At the transition-state theory on ωB97M-V//r2SCAN+rVV10 level, the reaction O-Hf(C5H5)2Me* + H2O → O-Hf(C5H5)2(OH)* + CH4 (co-reactant's ligand exchange; following O-H* + HfCp2Me2 → O-Hf(C5H5)2Me* + CH4; the grafted Hf is bonded to one O of the surface) on low-cristobalite SiO2(101) with 4.9 single silanol groups per square nanometre (surface cell area 1.63 nm²) (remark: r2SCAN+rVV10 missed its lab check on barriers; the saddle may be that of another motion) shows a base-10 logarithm of the per-site rate (s⁻¹, per free site) of barrier crossing from the gas at 1 Torr and 100 °C of -5.5, a base-10 logarithm of the per-site rate (s⁻¹, per free site) of barrier crossing from the gas at 1 Torr and 200 °C of -3.9, a base-10 logarithm of the per-site rate (s⁻¹, per free site) of barrier crossing from the gas at 1 Torr and 300 °C of -2.9, a base-10 logarithm of the per-site rate (s⁻¹, per free site) of barrier crossing from the gas at 1 Torr and 400 °C of -2.1, a log k (base 10, s⁻¹) referenced to the adsorbed state, T = 100 °C of -1.5 and a log k (base 10, s⁻¹) referenced to the adsorbed state, T = 200 °C of 1.6.